Computed values

Formula, Symmetry, lab value, Method, Remark, ΔHf [eV atom⁻¹]
beta-Zn2V2O7, C2/m, -, GGA-PBE, -, -2.0
wurtzite InP, -, InP (F-43m): formation enthalpy = -88.7 kJ/mol (298 K), GGA-PBEsol, -, -0.2
ZnSO4, F-43m, "ZnSO4 (phase not stated): formation enthalpy = -982.8 kJ/mol (298 K, anhydrous)", revPBE, doubtful: it includes the strain energy of another functional's geometry, -1.2
SrCr2Nb2O9, Cmc21, -, PBE+U, -, -2.8
ordered Sn0.25Si0.75, C2, -, PET-MAD-S 1.6 (machine-learned potential), -, 0.3
CdCuW2O8 (cadmium copper tungsten oxide), P2, -, GGA-PBE, -, -1.7
SnSiO4, P321, -, MACE-MPA-0 (machine-learned potential), -, -2.2
Mg2Hg2OF6, Pmmn, -, GGA-PBEsol, -, -2.3